| Compound | Symmetry | Method | Birefringence at 589 nm (if below the direct band gap) | Refractive index n at 589 nm (below the direct band gap) |
|---|---|---|---|---|
| InAlSiS4 | I222 | r²SCAN with independent particles and HSE06's gap, at 589 nm | 0.020 | 2.36 |
| SnSO4 | Pnma | r²SCAN+rVV10 with independent particles and HSE06's gap, at 589 nm | 0.038 | 1.89 |
| Sn6SiO8 | F-43m | r²SCAN+rVV10 with independent particles and HSE06's gap, at 589 nm | 0.000 | 2.42 |
| NaGa5Ti2O12 | Pbam | r²SCAN with independent particles and HSE06's gap, at 589 nm | 0.091 | 2.00 |